Compound & Space group & Case & Functional & Remark & Result \\
\hline
scandium aluminum nitride Sc$_{5}$AlN$_{6}$ & R3, #146 & - & mBJ & - & hole conductivity effective mass (directional harmonic mean) 0.469 m0 \\
barium calcium arsenide Ba$_{2}$CaAs$_{2}$ & Cmc2$_{1}$, #36 & - & GGA-PBEsol & - & hole conductivity effective mass (directional harmonic mean) 0.455 m0 \\
NaCl-type CaSe & - & +1.5% [110] uniaxial strain & SCAN & - & hole conductivity effective mass (directional harmonic mean) 0.431 m0; E$_{strained}$ − E$_{unstrained}$ 1.685 meV atom⁻¹; uniaxial stress σ (positive in tension) 1.384 GPa \\
Mg$_{2}$Cd$_{2}$CaZnS$_{6}$ & Cm, #8 & - & r²SCAN+D3(BJ)-ATM & doubtful & hole conductivity effective mass (directional harmonic mean) 0.806 m0 \\
CdFe2O4 & I41/amd & - & r²SCAN & - & hole conductivity effective mass (directional harmonic mean) 1.194 m0; largest local spin magnetic moment μ$_{spin}$ 4.063 μB \\
Sn$_{2}$Ge$_{2}$SeTe$_{3}$ & Cm, #8 & - & AM05 & doubtful & hole conductivity effective mass (directional harmonic mean) 0.193 m0 \\
high quartz (SiO$_{2}$) & - & +1.5% [1-100] uniaxial strain & GLLB-SC & doubtful & hole conductivity effective mass (directional harmonic mean) 3.036 m0 \\
SnHfSi$_{2}$O$_{8}$ & Pmmm, #47 & - & mBJ & - & hole conductivity effective mass (directional harmonic mean) 2.401 m0 \\